First-principles data

crystal; functional; remark; dissociation energy at 0 K [eV]
gas-phase dissociation ZnEt(OtBu)⁺ → ZnEt⁺ + OtBu; ωB97M-V//ωB97X-D3(BJ); not checked against measurements; 2.13
the gas-phase dissociation LuCl2⁺ → LuCl + Cl⁺; ωB97M-V//ωB97X-D3(BJ); not checked against measurements; 10.37